Computed values

Crystal; System; Functional; Remark; avg. ΔBE(Ga 2p) (8 Ga sites, vs. mean Ga BE of the defect-free film) [eV]; ΔEB(Ga 2p) relative to the Ga average in the defect-free film (minimum of 8 Ga sites) [eV]; Highest Ga 2p core-level shift among 8 Ga sites, relative to the mean Ga 2p binding energy of the defect-free film [eV]; Ga 2p binding energy shift scatter (1σ, 8 sites where the selected atom is Ga) [eV]; avg. ΔBE(Zn 2p) (5 Zn sites, vs. mean Zn BE of the defect-free film) [eV]; ΔEB(Zn 2p) relative to the Zn average in the defect-free film (minimum of 5 Zn sites) [eV]
amorphous InGaZnO4 generated with a cooling rate of 270 K/ps; nearest metal to an H on metal at an O vacancy holding two H (charge 0); LAK ΔSCF on r²SCAN geometries; "not checked against measurements; a learned potential made the glass; some sites include a lasting rearrangement of the glass"; 0.10; -0.13; 0.33; 0.16; 0.13; 0.05